* GeSiO4 in I-4, No. 82, Al substitutional on Ge (Al_Ge), substituted fraction x = 1/5: PBEsol total magnetic moment per cell 1 Bohr magnetons, maximum atom-resolved spin moment 0.136 Bohr magnetons